Computed values

Q: What does LDA give for Pt3Au2 (P-3m1) (+3% biaxial strain in the (11-20) plane)?
A: The electronic DOS in a window of about ±0.2 eV centered on the Fermi energy is 0.971 states/eV per atom.

Task: estimate the r2SCAN+D3(BJ) result for Ca1 Cu1 P1 (P63/mmc).
Answer: electronic DOS in a window of about ±0.2 eV centered on the Fermi energy 0.102 states/eV per atom